1. the reaction Ru(dmbd)(CO)3* → Ru(CH3C(CH2)C(CH2)CH2)(CO)3* + H* on Ru(10-15) precovered with 5.9 CO per nm², 1.69 nm² cell, dmbd: 2,3-dimethylbutadiene: optB88-vdW//rev-vdW-DF2 (remark: the same calculation in rev-vdW-DF2 missed its lab check on clean surfaces' barriers; the clean surface was searched harder than the layer) ΔΔE_TS (covered − clean, each vs. gas phase) 0.25 eV